Simulation summary

Ca2HfPbO6 (P21/c), (010) surface, 5.8 Å film
functional: HSE
calculated VBM–CBM gap: 3.22 eV

GaInS₃ (Cmc2₁, orthorhombic)
functional: LAK
harmonic mean of the directional hole effective masses: 0.843 m_0

4Hc-TaSe₂, Te-on-Se substitution (site 2 of 4), 1 in 24
functional: HSE06+D3(BJ)
remark: doubtful: it includes the strain energy of another functional's geometry
energy of substitution: 0.82 eV

PtMg₂SrGe (I4mm, tetragonal), neutral Sr-site vacancy, 25-atom cell, from the pure elements
functional: r²SCAN
E_form: 3.53 eV

SnNiAuIn (C2/m, monoclinic)
functional: r²SCAN
enthalpy of formation: -0.22 eV/atom

WZr₂Si₂ (P4/mbm, tetragonal)
functional: OFR2
remark: doubtful: it includes the strain energy of another functional's geometry
enthalpy of formation: -0.74 eV/atom

SnPdTi₆ (Pm3̄, cubic)
functional: DFT-LDA
density of states within about 0.4 eV of the Fermi energy: 1.273 states/eV per atom

MnP-type VS(110), 8.3 Å film
functional: r²SCAN
avg. NN distance r_NN: 2.277 Å
slab thickness d between the centres of the outermost atoms: 8.358 Å
smallest interatomic separation: 2.215 Å

In₃N₂P(100) (Imm2, orthorhombic), 5.6 Å film
functional: HISS
calculated min. direct gap: 1.975 eV

Ru₂TaTi₃(110) (P4/mmm, tetragonal), 4.3 Å film
functional: r²SCAN
density of states within about 0.2 eV of the Fermi energy: 0.970 states/eV per atom

Zn₅Pd, (010) thin film, about 12 Å thick, with In for the outermost Zn
functional: HSE
density of states within about 0.2 eV of the Fermi energy: 0.231 states/eV per atom

Ni₄TiHf₂Si₄ (Immm, orthorhombic), neutral Si-site vacancy (next to 2 Hf, 6 Ni and 1 Ti), 33-atom cell
functional: r²SCAN
density of states within about 0.4 eV of the Fermi energy: 0.454 states/eV per atom

Cd₄SeSPo₂ (I4̄, tetragonal)
functional: GGA-PBEsol
bulk elastic modulus: 45 GPa

Rb5RhSeO2 (P4/mmm), neutral Rb vacancy (13-fold site), 36-atom cell
functional: DFT-LDA
calculated maximum gap around the Fermi energy: 0.556 eV
calculated electronic gap between occupied and empty levels: 0.000 eV

NiSi₂ (Fm3̄m, cubic)
functional: BEEF-vdW
density of states within about 0.4 eV of the Fermi energy: 0.343 states/eV per atom

MnLa₂MgO₆ (R3̄, rhombohedral)
functional: HISS
calculated VBM–CBM gap: 4.65 eV

BiCdCsBr₆(112̄0) (P312, trigonal), 14.5 Å film
functional: PET-OMAD-S (machine-learned potential)
E_surf: 0.12 J/m^2

Al₂In₃P₃Sb₂(010) (Cm, monoclinic), 6.3 Å film
functional: PBEsol+D3(BJ)
remark: doubtful: it includes the strain energy of another functional's geometry
E_surf: 0.93 J/m^2

SbTeSe(100) (C2/m, monoclinic), 18.8 Å film
functional: MS2
electron work function: 5.36 eV

InCuPtMg (F4̄3m, cubic)
functional: SevenNet-0 (machine-learned potential)
enthalpy of formation: -0.40 eV/atom

Ru2NiB2 (P4/mbm), Co substituting for Ru, 1 in 16
functional: r²SCAN
density of states within about 0.4 eV of the Fermi energy: 0.646 states/eV per atom

W3SeS (Cmcm)
functional: GFN1-xTB (tight binding)
density of states within about 0.4 eV of the Fermi energy: 0.670 states/eV per atom

Ti2Cr (I4/mmm)
functional: GGA-PBEsol
density of states within about 0.2 eV of the Fermi energy: 1.747 states/eV per atom
average v_F: 2.435 10⁵ m/s

In₂Mg₄AsPN₈ (Pm, monoclinic)
functional: r²SCAN+D4
remark: doubtful
harmonic mean of the directional hole effective masses: 1.590 m_0

ZnAuLaAs₂ (P3m1, trigonal)
functional: GGA-PBEsol
mean atomic volume: 22.0 Å³ per atom

Ti5Fe4Ga (P4/mmm)
functional: SevenNet-0 (machine-learned potential)
Hill shear modulus: 12.82 GPa
E_VRH: 37.28 GPa
elastic stiffness coefficient c11: 203.5 GPa
elastic stiffness coefficient c12: 121.8 GPa
elastic stiffness coefficient c13: 106.5 GPa
elastic stiffness coefficient c33: 148.5 GPa

CaCdI4 (C2/m)
functional: rVV10
effective mass of electrons: 0.27 m_0

TaW2MoSe8 (P-6m2), neutral Mo-on-W antisite, 36-atom cell
functional: DFT-LDA
density of states within about 0.4 eV of the Fermi energy: 0.219 states/eV per atom

chalcopyrite InCuSe₂
functional: r²SCANh
calculated maximum gap around the Fermi energy: 0.698 eV
calculated electronic gap between occupied and empty levels: 0.698 eV
experiment: band gap 1.05 eV (chalcopyrite)

NiAs-type AlAs (P63/mmc), Cr substituting for Al, 1 in 18
functional: r²SCAN
cell parameter a: 3.761 Å
cell length c: 5.880 Å
average distance from the impurity site to the 6 nearest atoms: 2.611 Å
relative change in volume per atom: -0.426 %

RhMo₂V₃(110) (P4/mmm, tetragonal), 8.6 Å film
functional: r²SCAN+SOC
density of states within about 0.2 eV of the Fermi energy: 1.073 states/eV per atom

Pt₃Ti₂(001) (Cmcm, orthorhombic), 4.6 Å film
functional: vdW-DF-cx
electron work function: 4.31 eV